| Compound | Case | Functional | Compression modulus [GPa] | measured |
|---|---|---|---|---|
| wurtzite CdS | under 3 GPa pressure | PET-OMAD-S (machine-learned potential) | 73 | CdS (P63mc) at ambient pressure: bulk modulus = 62 GPa |